DFT results

formula & symmetry & theory & mean first-shell distance at the Te site [Å] \\
\hline
BeZnCd₄Te₆ & Cm, #8 & r²SCAN & 2.711 \\